Calculated properties

compound	system	method	remark	Sr dopant segregation energy from the center of the film (negative favors segregation) [eV per Sr]
a free-standing (010) film of 6 cation layers cut from polar orthorhombic (Pca21) ZrO2	polar axis c, 2×1 cell, bare, doped with 1 Sr for Zr and 1 O vacancy per 54 Å² cell, dopants in the second cation layer	one-shot HSE06 on r2SCAN+rVV10 orbitals and geometries	the same calculation in r2SCAN+rVV10 missed its lab check; includes a rearrangement of a face with the dopants in the middle	0.159